Computed values

Formula; Case; Theory; Remark; Integrated IR absorption intensity per cell, polarised along the surface normal [km/mol]
amorphous SiO₂ with a surface OH density of 4.1 nm⁻²; "band of the rock of CH3 bonded to Si (mixed with the antisymmetric Si-C stretch of CH3 bonded to Si; the 3rd highest in wavenumber of 3 such; one mode per cell) at the reacting site after the step O-H* + SiMe3(NC4H8) → O-SiMe2(NC4H8)* + CH4, A_cell = 1.5 nm²"; r²SCAN+rVV10; "not checked against measurements; one small patch, and a learned potential made the glass; the product may have lower forms"; 0.0